Simulation summary

crystal; symmetry; case; theory; result
V₆O₇; R3̄; -; r²SCAN; bulk modulus K 185 GPa
Ac₃Cu₄Si₄; Immm; (017)-oriented surface; r²SCAN; surface energy per unit area 0.99 J/m^2